Formula & Space group & System & Functional & Remark & Result \\
\hline
KCu3Ge4Si3S12 & P-43n, cubic & - & r2SCAN+rVV10 & - & formation energy -0.62 eV/atom \\
LaSb2Se & P4/nmm, tetragonal & - & r2SCAN+rVV10 & - & shear modulus 27 GPa; Young's modulus E 70 GPa \\
NaLi13Cu7Sn7 & R3m, rhombohedral & - & r2SCAN+rVV10 & - & shear modulus 30 GPa; Young's modulus E 76 GPa \\
Sr5O4Te & Cmcm, orthorhombic & - & r2SCAN meta-GGA & - & formation energy -2.70 eV/atom \\
Ga2Ge2O7 & C2/m, monoclinic & - & r2SCANh & - & mean atomic volume 11.1 Å³/atom \\
Lu6Os6Ga16Si & R3m, rhombohedral & - & r2SCAN meta-GGA & - & formation energy -0.49 eV/atom \\
NaLiCa2Mn2V4(PO4)6 & P1 & gap: HSE06, wavelength: 589, thickness: 500 & r2SCAN+U with independent particles and HSE06's gap, where absorption reaches 1 per μm & 0.45 eV above the gap & photon energy at which the absorption coefficient reaches 1 μm⁻¹ 3.65 eV \\
Sr7Cu16CdSi8Se32 & C2, monoclinic & (010) surface & r2SCAN meta-GGA & may be polar & surface energy per unit area 0.33 J/m2 \\
Li2ZnSe2 & P42/nmc & - & r2SCAN+rVV10 & - & density 4.01 g/cm3; decomposition energy (negative if stable) 95 meV atom⁻¹; cohesive energy 3.15 eV/atom \\
Sm4IrTl & F-43m, cubic & (311) surface & r2SCAN meta-GGA & - & surface energy per unit area 1.10 J/m2 \\
Zn2SnSiAs4 & I-4 & interstitial H & the study of a defect (r2SCAN, against HSE06's band edges) & - & E_form (mid-gap Fermi level, growth conditions favoring the defect) 1.76 eV \\
Gd3MgAlSi3O10N2 & I41/a, tetragonal & - & r2SCAN meta-GGA & - & bulk modulus B_0 176 GPa \\